First-principles data

According to PET-OMat-S (machine-learned potential), TaNbFe4Pt2 in P4/mmm (1 + 1 superlattice) has a C44 of 125.8 GPa, a polycrystalline Poisson's ratio ν (Hill average) of 0.161, a longitudinal wave speed cL in a polycrystal of 3.832 km/s, a polycrystalline transverse sound velocity of 2.435 km/s and a ΘD (elastic) of 331.9 K.